DFT results

Compound & Space group & System & Method & Result \\
\hline
SnC3Si12 & I-4m2 & - & r2SCAN & atomic volume 16.8 A^3/atom \\
MgCd2Zn3O6 & - & (10-10) film, about 10 Å thick ({11-20} on the underlying hexagonal axes), with Hg for the outermost Cd & HSE06@PBE & theoretical Eg 2.58 eV \\
CoCu & R-3m & - & PET-OMat-S (machine-learned potential) & atomic volume 11.3 A^3/atom \\
MgLu2S4 & I4_1/amd & silver on the magnesium site (Ag_Mg), substituted fraction x = 1/4 & SevenNet-l3i5 (machine-learned potential) & substitutional energy 2.85 eV \\